First-principles data

hexagonal La₂O₃, Al_La–V_O pair, +2 charge state, at the O site coordinated by 6 La (2.73 Å) and the one coordinated by 4 La (2.37–2.45 Å) | r2SCAN (remark: such values missed their lab check, which had only other elements) | initial-state La 3d core-level shift ΔE_B with respect to the perfect crystal for the atom at 4.8 Å from the defect centre 0.21 eV | initial-state La 3d core-level shift ΔE_B with respect to the perfect crystal for the atom at 5.2 Å from the defect centre 0.35 eV | initial-state La 3d core-level shift ΔE_B with respect to the perfect crystal for the atom at 5.4 Å from the defect centre 0.44 eV | initial-state La 3d core-level shift ΔE_B with respect to the perfect crystal for the atom at 5.6 Å from the defect centre 0.38 eV